Calculated properties

## the reaction Al(CH3)3* + RuOF4* → Al(CH3)3F* + RuOF3* on Ru(0001)
optB88-vdW//rev-vdW-DF2 results
remark: the same calculation in rev-vdW-DF2 missed its lab check; only an estimate, as no saddle converged; the top lies below the separated reactants or products
E_a relative to separately adsorbed reactants: -0.36 eV

## SiN* → N* + Si* on Al/Sc-terminated Al3Sc(111)
optB88-vdW//rev-vdW-DF2 results
remark: not checked against measurements
Δ_rE for separately adsorbed species: -0.24 eV

## Nb2N (P-31m), Mo migration by the vacancy mechanism, on Nb's site, paired with a vacancy of Nb, rich limits set by the pure elements or spontaneous vacancies, ignoring other compounds
optB86b-vdW on r2SCAN geometries results
remark: the same calculation in r2SCAN missed its lab check; a lower path may be missing; diffusion in real samples may be far faster
Q with thermal equilibrium vacancies (Nb-rich limit): 6.14 eV
Q with thermal equilibrium vacancies (N-rich limit): 4.56 eV

## gaseous HfI, name: hafnium monoiodide
ωB97M-V//ωB97X-D3(BJ) results
remark: spin-contaminated
energy change on structural relaxation of the cation after vertical ionization: -0.07 eV

## β-Si3N4(0001) surface with OH and NH densities of 6.0 and 6.0 nm⁻², respectively, trichloro(cyclopentadienyl)hafnium adsorbed, A = 1.50 nm², P = 10 Pa
transition-state theory on HSE06-D3(BJ)//r2SCAN+rVV10 results
remark: not checked against measurements; includes a surface proton's move; the slab has a lower form
log10(θ) at adsorption-desorption equilibrium for the intact molecule, 250 °C, reactions ignored: -3.0

## single Mg atom on unsupported graphene with a six-carbon hole (one ring) functionalized with H, one per rim atom on all 6 rim atoms
rev-vdW-DF2 on r2SCAN+rVV10 geometries results
remark: not checked against measurements
barrier to cross the sheet from its landing position: 2.26 eV

## organosilicate glass (SiCOH) with one methyl group to three Si (modelled as Si30C10O55H30), reaction Si-O + HCl → Si-Cl + H-O of one molecule with one Si-O bond, at one 1.63 Å bond picked as typical, with the attacked Si bonded to 3 O and 1 C, and the leaving O to 2 Si at an angle of 144° to the bond
r2SCAN on r2SCAN+rVV10 geometries results
remark: not checked against measurements; the glass is a bond-switching model
energy of the unreacted molecule adjacent to the bond vs. the isolated molecule and guest-free glass: 0.51 eV

## an isolated pair of neutral As and Mo atoms, lowest electronic state found, relative to the separate atoms
scalar-relativistic r2SCAN results
remark: not checked against measurements
interatomic potential at 0.7 Å: 644.5 eV
interatomic potential at 0.8 Å: 392.6 eV
interatomic potential at 0.9 Å: 249.2 eV
interatomic potential at 1 Å: 160.7 eV
interatomic potential at 1.1 Å: 104.2 eV
interatomic potential at 1.2 Å: 67.98 eV

## InGaZnO4 (amorphous, low density, 4.75 g/cm³), O atom (bonded to 1 In, 1 Ga and 1 Zn; 3.79 Å from the defect) at an O vacancy holding one H (charge +1; as H on metal; the missing O was bonded to 2 Ga and 1 Zn; nearest metals Zn at 2.0 Å, Ga at 2.5 Å, Ga at 3.3 Å, In at 3.6 Å and In at 3.7 Å)
DFT (r2SCAN) results
remark: such values missed their lab check; a learned potential made the glass; includes a lasting rearrangement of the glass
¹⁷O NMR quadrupolar coupling parameter C_Q: 3.67 MHz
quadrupolar asymmetry: 0.53

## SiF3(NH2) → SiF2(NH2) + F (gas phase)
CCSD(T)//ωB97X-D3(BJ) results
remark: not checked against measurements
dissociation energy at 0 K: 7.09 eV

## TiSi2 (titanium disilicide) (No. 70), W diffusion by exchange with a vacancy, replacing titanium, with a titanium-site vacancy as its partner, axes labelled in order of increasing length a, b, c
PBEsol on r2SCAN geometries results
remark: not checked against measurements; activation energies built on it missed their lab check
migration barrier in all three dimensions: 5.53 eV
highest saddle-point energy for solute jumps, relative to the most stable solute–vacancy pair: 5.53 eV

## In-Ga-Zn oxide (amorphous, 5:1:3 metal atomic ratio), In atom (bonded to 5 O; 3.76 Å from the defect) at interstitial H (charge -1; as H on metal; nearest metals In at 1.8 Å, In at 2.3 Å, In at 2.4 Å, Zn at 2.7 Å and In at 3.4 Å)
LAK on r2SCAN geometries results
remark: such values missed their lab check, which had only other elements; a learned potential made the glass; usually not the lowest form at this charge; includes a lasting rearrangement of the glass; the sign means little, as η is near 1
indium-115 quadrupolar coupling C_Q: 243 MHz

## HCHO* dissociation to HCO* + H* over the hexagonal MoSi2(10-11) surface with Si termination
rev-vdW-DF2 results
remark: not checked against measurements
Δ_rE for separately adsorbed species: 0.09 eV

## the aqueous cleavage of the Si-H bond of SiHF2-H by HF, 3 further explicit waters, etchant at 1 mol/L, associative path
LC-ωPBE-D3(BJ)/SMD//B3LYP-D4 results
remark: this method missed its lab check; the change with temperature is unreliable
common logarithm of the transition-state theory (TST) rate per bond per second in 1 molar etchant at 80 °C: 2.9

## reaction RhH(PF3)4(g) + SiHCl3(g) + 1/2 H2(g) → RhSi(s) + 4 PF3(g) + 3 HCl(g)
optB88-vdW//rev-vdW-DF2 results
remark: this method missed its lab check, putting depositions too far uphill
ZPE-uncorrected reaction energy (electronic energies only): 2.71 eV
Gibbs free energy of reaction at 200 °C and 1 bar partial pressure of each gas: -0.76 eV
Gibbs free energy of reaction at 300 °C and 1 bar partial pressure of each gas: -1.42 eV
Gibbs free energy of reaction at 400 °C and 1 bar partial pressure of each gas: -2.08 eV

## reaction Ir(C2H4)2(acac)(g) + 1/2 chd(g) → Ir(s) + Hacac(g) + 1/2 C6H6(g) + 2 C2H4(g), Hacac: acetylacetone (enol), acac: acetylacetonate, chd: 1,3-cyclohexadiene
ωB97M-V with measured sublimation enthalpies results
remark: this method missed its lab check
ΔH(298 K) of reaction: -0.65 eV